Calculated properties

InGa3N3As in P3m1 / r2SCAN (remark: without LO-TO splitting) / highest zone-center phonon: 632 cm-1
tetragonal NiFe₂Mn in I4/mmm / r2SCAN (remark: doubtful: it relaxed to a cell whose proportions differ from the given one's by over 8%) / formation energy: 0.0 eV/atom
tetragonal AlPt₄ in I4/m / PBEsol / calculated band gap: 0.0 eV
cubic In₂Ag in Fm3̄m / HISS (remark: without LO-TO splitting) / highest zone-center phonon: 128 cm-1